Computed values

Within ωB97M-V//ωB97X-D3(BJ), an intermediate of the gas-phase ligand exchange Mo(CH2CHCH2)Cp(CO)2 + AlCl3 → Mo(CH2CHCH2)Cl(CO)2 + AlCpCl2 (singlet, with both the old and the new bonds) (remark: not checked against measurements) is found to have an enthalpy at 298 K relative to the separated reactants of 3.2 kJ/mol. Within PW6B95-D3(BJ)//ωB97X-D3(BJ), the reactant-side complex in the gas-phase protolytic ligand exchange WF6 + (CH3)3CNH2 → W((CH3)3CNH)F5 + HF (singlet) (remark: not checked against measurements) is found to have an enthalpy at 298 K relative to the separated reactants of -55.0 kJ/mol. the reactant complex of the gas-phase abstraction Ru(CH2CHCHCH2)(PhEt) + H → Ru(cyclo[C(CHCH3)CHCHCHCHCH])(CH2CHCHCH2) + H2 (doublet; PhEt: ethylbenzene) was studied in PBE0-D3(BJ)//ωB97X-D3(BJ) (remark: not checked against measurements), where its enthalpy at 298 K relative to the separated reactants equals -80.6 kJ/mol. the pre-reactive complex of MoO2Cl2 and H2O in their gas-phase addition to form MoO(OH)2Cl2 (singlet) was studied in PW6B95-D3(BJ)//ωB97X-D3(BJ) (remark: not checked against measurements), where its enthalpy at 298 K relative to the separated reactants equals -31.1 kJ/mol. the product complex of the gas-phase ligand exchange Ru(Me-amd)2(CO)2 + AlH3 → RuH(Me-amd)(CO)2 + AlH2(Me-amd) (singlet; Me-amd: N,N'-dimethylacetamidinate) was studied in ωB97M-V//ωB97X-D3(BJ) (remark: not checked against measurements), where its enthalpy at 298 K relative to the separated reactants equals -257.1 kJ/mol. Within r2SCAN-D4//ωB97X-D3(BJ), the reactant complex of the gas-phase ligand exchange NbI5 + AlH3 → NbHI4 + AlH2I (singlet) (remark: not checked against measurements) is found to have an enthalpy at 298 K relative to the separated reactants of -42.4 kJ/mol. an intermediate of the gas-phase reaction HN(CH3)2 + Si(OCH3)(OSiH3)3 → CH3OH + Si(OSiH3)3(N(CH3)2) (singlet, whose only reacting bonds are the old H-N and the new Si-N; second reactant: a molecular model of a methoxy group; surface modeled: silica) was studied in r2SCAN-D4//ωB97X-D3(BJ) (remark: not checked against measurements), where its enthalpy at 298 K relative to the separated reactants equals 66.6 kJ/mol. an intermediate of the gas-phase ligand exchange Pt(MeCp)(CH3)3 + AlH3 → PtH(CH3)3 + AlH2(MeCp) (singlet, with both the old and the new bonds) was studied in ωB97M-V//ωB97X-D3(BJ) (remark: not checked against measurements), where its enthalpy at 298 K relative to the separated reactants equals -119.4 kJ/mol. Within r2SCAN-D4//ωB97X-D3(BJ), the reactant complex of the gas-phase protolysis NbF5 + HN(CH3)2 → Nb(N(CH3)2)F4 + HF (singlet) (remark: not checked against measurements) is found to have an enthalpy at 298 K relative to the separated reactants of -131.5 kJ/mol. Within r2SCAN-D4//ωB97X-D3(BJ), an intermediate of the gas-phase ligand exchange TaF5 + BCl3 → TaClF4 + BCl2F (singlet, with both the old and the new bonds) (remark: not checked against measurements) is found to have an enthalpy at 298 K relative to the separated reactants of -25.9 kJ/mol. a ligand-exchange intermediate for Rh(CH2CHCH2)3(g) + AlH3(g) → RhH(CH2CHCH2)2(g) + AlH2(CH2CHCH2)(g) (singlet, with both the old and the new bonds) was studied in ωB97M-V//ωB97X-D3(BJ) (remark: not checked against measurements), where its enthalpy at 298 K relative to the separated reactants equals -103.5 kJ/mol. Within PW6B95-D3(BJ)//ωB97X-D3(BJ), the post-reaction complex of the ligand exchange NbCl5 + Al(C2H5)3 → Nb(C2H5)Cl4 + Al(C2H5)2Cl in the gas phase (singlet) (remark: not checked against measurements) is found to have an enthalpy at 298 K relative to the separated reactants of -145.8 kJ/mol.